[HSE06] InAl7N8 (space group Cm), Ir on In's site, an ordered alloy: emission width at 300 K (hole capture at charge 0) = 0.53 eV
[DD-RSH-CAM] rhombohedral TiBaO3, manganese dopant on a titanium site (remark: this method missed its lab check on levels): emission width at 300 K (electron capture at charge -1) = 0.92 eV
[DD-RSH-CAM] ferroelectric NbLiO3 (space group R3c), silver dopant on a lithium site (remark: a less sure level; a charge may not be stable): emission width at 300 K (electron capture at charge +1) = 0.76 eV
[DD-RSH-CAM] MgZnO2 (space group Pmc21), Ba on Zn's site, an ordered alloy: emission width at 300 K (electron capture at charge +1) = 0.67 eV
[DD-RSH-CAM] MgZn7Se8 (magnesium zinc selenide) (space group F-43m), bismuth dopant on a magnesium site, an ordered alloy: emission width at 300 K (hole capture at charge 0) = 0.42 eV
[HSE06] zircon-type ZrSiO4, bismuth dopant on a silicon site (remark: this method missed its lab check on levels): emission width at 300 K (electron capture at charge 0) = 0.73 eV
[DD-RSH-CAM] Zn4SeS3 (space group P-43m), germanium dopant on a selenium site, an ordered alloy: emission width at 300 K (electron capture at charge +1) = 0.44 eV
[DD-RSH-CAM] monoclinic As2Se3 (space group P2_1/c), rhenium dopant on an arsenic site, on the 4e site with 3 Se neighbours at a mean 2.43 Å (remark: a lower state may be missing): emission width at 300 K (electron capture at charge +1) = 0.29 eV
[DD-RSH-CAM] GaAl3P4 (space group P-43m), Mo on Ga's site, an ordered alloy: emission width at 300 K (hole capture at charge 0) = 0.28 eV
[DD-RSH-CAM] Al7BN8 (space group Cm), iridium dopant on a boron site, an ordered alloy: emission width at 300 K (hole capture at charge -1) = 0.65 eV
[DD-RSH-CAM] bixbyite La2O3, tungsten interstitial (remark: a lower state may be missing; a charge may not be stable; this method missed its lab check on levels): emission width at 300 K (hole capture at charge +4) = 0.75 eV
[DD-RSH-CAM] YAG (Y3Al5O12) (space group Ia-3d), Ni on Y's site (remark: this method missed its lab check on levels): emission width at 300 K (electron capture at charge 0) = 0.83 eV
[HSE06] cubic Y2O3, iron dopant on an yttrium site, on the 8a site with 6 O neighbours at a mean 2.28 Å (remark: this method missed its lab check on levels): emission width at 300 K (hole capture at charge -1) = 0.69 eV
[DD-RSH-CAM] GaAlSb2 (gallium aluminum antimonide) (space group P-4m2), phosphorus interstitial, an ordered alloy (remark: a lower state may be missing; a charge may not be stable; this method missed its lab check on levels): emission width at 300 K (electron capture at charge 0) = 0.22 eV
[HSE06] MgZn3Se4 (magnesium zinc selenide) (space group P-43m), iridium dopant on a zinc site, an ordered alloy: emission width at 300 K (electron capture at charge +1) = 0.36 eV
[HSE06] MgZnSe2 (magnesium zinc selenide) (space group P-4m2), titanium interstitial, an ordered alloy (remark: a lower state may be missing; this method missed its lab check on levels): emission width at 300 K (hole capture at charge +1) = 0.32 eV
[HSE06] Mg3CdTe4 (space group P-43m), Ag on Mg's site, an ordered alloy: emission width at 300 K (electron capture at charge 0) = 0.26 eV
[DD-RSH-CAM] c-BN, manganese dopant on a boron site (remark: this method missed its lab check on levels): emission width at 300 K (electron capture at charge 0) = 0.67 eV
[HSE06] inverse spinel SnZn2O4 (space group P4_122), lanthanum dopant on a tin site (remark: a charge may not be stable; not checked against measurements): emission width at 300 K (electron capture at charge 0) = 0.65 eV
[DD-RSH-CAM] rhombohedral AlLaO3 (space group R-3c), iron interstitial (remark: a lower state may be missing; this method missed its lab check on levels): emission width at 300 K (hole capture at charge +1) = 0.66 eV
[DD-RSH-CAM] CuAu-ordered AlGaAs2 (space group P-4m2), tungsten interstitial, an ordered alloy (remark: a lower state may be missing; this method missed its lab check on levels): emission width at 300 K (hole capture at charge 0) = 0.21 eV
[HSE06] ferroelectric LiTaO3 (space group R3c), vanadium (V, which isn't a vacancy) on Ta's site (remark: a less sure level; this method missed its lab check on levels): emission width at 300 K (hole capture at charge -1) = 0.77 eV
[HSE06] Ga3AlP4 (space group P-43m), interstitial W, an ordered alloy (remark: a lower state may be missing; this method missed its lab check on levels): emission width at 300 K (hole capture at charge 0) = 0.22 eV
[DD-RSH-CAM] luzonite AlGa3As4, carbon dopant on an aluminum site, an ordered alloy (remark: a charge may not be stable; this method missed its lab check on levels): emission width at 300 K (hole capture at charge 0) = 0.23 eV